DFT results

Within r²SCAN, Sc replacing Mg paired with B replacing Mg (ScMg–BMg) in rock salt MgO (charge 0) (remark: such values missed their lab check, which had only other elements) is found to have an initial-state Mg 2p core-level binding energy shift relative to the pristine crystal for an atom 3.7 Å from the defect center (higher value of 2 inequivalent site types at that distance) of 0.02 eV.